aluminum nitride (AlN), Ga replacing Al next to Si replacing Al, Cs geometry, charge q = -1 / HSE06 at r2SCAN's lattice / minimum Si-N bond distance at the defect in the 72-site cell with one k-point: 1.693 Å
bare (0001)-oriented slab of hexagonal La2O3, Si atom (bonded to N and 3 C; one of 2 alike) of intact adsorbed SiMe3(NHSiMe3), 0.83 nm⁻² coverage / r2SCAN+rVV10 / Si–N bond length: 1.76 Å / shortest Si-C bond distance: 1.86 Å / length of the longest silicon–carbon bond: 1.87 Å / height relative to the topmost heavy atom of the surface before adsorption: 3.5 Å